{"formula": "YbYAl6(BO3)8", "sg": "R32", "xc": "r2SCAN", "ΔEf [eV/atom]": -3.05}
{"formula": "RbAgPu₂S₄", "sg": "Cmcm, #63", "xc": "r²SCAN+rVV10", "ΔEf [eV/atom]": -1.68}
{"formula": "HfZrFeCo", "sg": "F4̄3m, #216", "xc": "r2SCAN", "ΔEf [eV/atom]": -0.23}
{"formula": "ordered Ta₀.₈₁₂₅Nb₀.₁₈₇₅", "sg": "Amm2, #38", "xc": "r2SCAN", "ΔEf [eV/atom]": 0.00}